Computed values

With r2SCAN, harmonic, we obtain for NaCl-type ThS a frequency of the lowest-lying optic mode at the Brillouin-zone centre (r²SCAN, imaginary taken as negative) of 275 1/cm, a highest zone-centre mode frequency from r²SCAN, neglecting LO–TO splitting of 275 1/cm, a r2SCAN frequency of the softest cell-doubling mode (imaginary shown as negative) of 51 1/cm, a r²SCAN minimum phonon frequency (negative if imaginary, otherwise set to 0) of 0 1/cm, a highest phonon frequency calculated with r2SCAN of 307 1/cm and an average phonon frequency ⟨ω⟩ calculated with r2SCAN of 184 1/cm.
With r2SCAN, harmonic, we obtain for marcasite-type OsP2 a frequency of the lowest-lying optic mode at the Brillouin-zone centre (r²SCAN, imaginary taken as negative) of 157 1/cm, a highest zone-centre mode frequency from r²SCAN, neglecting LO–TO splitting of 538 1/cm, a r2SCAN frequency of the softest cell-doubling mode (imaginary shown as negative) of 101 1/cm, a r²SCAN minimum phonon frequency (negative if imaginary, otherwise set to 0) of 0 1/cm, a highest phonon frequency calculated with r2SCAN of 538 1/cm and an average phonon frequency ⟨ω⟩ calculated with r2SCAN of 304 1/cm.
With r2SCAN, harmonic, we obtain for rhodium beryllium silicide (Rh2BeSi) (No. 225) a frequency of the lowest-lying optic mode at the Brillouin-zone centre (r²SCAN, imaginary taken as negative) of 212 1/cm, a highest zone-centre mode frequency from r²SCAN, neglecting LO–TO splitting of 365 1/cm, a r2SCAN frequency of the softest cell-doubling mode (imaginary shown as negative) of 108 1/cm, a r²SCAN minimum phonon frequency (negative if imaginary, otherwise set to 0) of 0 1/cm, a highest phonon frequency calculated with r2SCAN of 467 1/cm and an average phonon frequency ⟨ω⟩ calculated with r2SCAN of 257 1/cm.
Calculations on ThSe (Fm-3m) with r2SCAN, harmonic yield a frequency of the lowest-lying optic mode at the Brillouin-zone centre (r²SCAN, imaginary taken as negative) of 185 1/cm, a highest zone-centre mode frequency from r²SCAN, neglecting LO–TO splitting of 185 1/cm, a r2SCAN frequency of the softest cell-doubling mode (imaginary shown as negative) of -38 1/cm, a r²SCAN minimum phonon frequency (negative if imaginary, otherwise set to 0) of -38 1/cm and a highest phonon frequency calculated with r2SCAN of 191 1/cm.
Calculations on ordered Ba0.75Ca0.25Tb2PdO5 (No. 79) with r2SCAN, harmonic yield a frequency of the lowest-lying optic mode at the Brillouin-zone centre (r²SCAN, imaginary taken as negative) of 69 1/cm, a highest zone-centre mode frequency from r²SCAN, neglecting LO–TO splitting of 719 1/cm, a r2SCAN frequency of the softest cell-doubling mode (imaginary shown as negative) of 53 1/cm, a r²SCAN minimum phonon frequency (negative if imaginary, otherwise set to 0) of 0 1/cm, a highest phonon frequency calculated with r2SCAN of 721 1/cm and an average phonon frequency ⟨ω⟩ calculated with r2SCAN of 283 1/cm.
With r2SCAN, harmonic, we obtain for Li7AlTa2O10 (P-1) a frequency of the lowest-lying optic mode at the Brillouin-zone centre (r²SCAN, imaginary taken as negative) of 102 1/cm, a highest zone-centre mode frequency from r²SCAN, neglecting LO–TO splitting of 794 1/cm, a r2SCAN frequency of the softest cell-doubling mode (imaginary shown as negative) of 53 1/cm, a r²SCAN minimum phonon frequency (negative if imaginary, otherwise set to 0) of 0 1/cm, a highest phonon frequency calculated with r2SCAN of 847 1/cm and an average phonon frequency ⟨ω⟩ calculated with r2SCAN of 399 1/cm.
With r2SCAN, harmonic, we obtain for cubic double perovskite NbAlSr2O6 a frequency of the lowest-lying optic mode at the Brillouin-zone centre (r²SCAN, imaginary taken as negative) of 44 1/cm, a highest zone-centre mode frequency from r²SCAN, neglecting LO–TO splitting of 849 1/cm, a r2SCAN frequency of the softest cell-doubling mode (imaginary shown as negative) of 92 1/cm, a r²SCAN minimum phonon frequency (negative if imaginary, otherwise set to 0) of 0 1/cm, a highest phonon frequency calculated with r2SCAN of 849 1/cm and an average phonon frequency ⟨ω⟩ calculated with r2SCAN of 351 1/cm.